{"compound": "Mg2HfIn", "space_group": "P4/mmm", "system": "neutral Mg vacancy, 32-atom cell, from the pure elements", "method": "r2SCAN meta-GGA", "defect formation enthalpy ΔHf [eV]": 1.56}